[r2SCAN+rVV10] (10-10) face of β-Si3N4, initially adsorbate-free, following HBr uptake of 4.5 molecules/nm², cell area 1.32 nm² (remark: a rebuilt layer, which a real surface needn't reach; from a provisional projection): mean ICOHP per Br–Si bond, added Br with 1 Si neighbours = -6.32 eV, ⟨ICOBI⟩(Br–Si), added Br, CN_Si = 1 = 0.85